Computed values

Crystal & Symmetry & System & Functional & E_C − E_D (DD-RSH-CAM) [eV] & E_A − E_VBM of the defect (DD-RSH-CAM) [eV] & min(E_T − E_V, E_C − E_T) for the deepest defect level in DD-RSH-CAM [eV] \\
\hline
Bi3InO6 & R-3 & interstitial Li & the study of a defect in DD-RSH-CAM (with r²SCAN's lattice and size correction) & 0.77 & 3.42 & 0.77 \\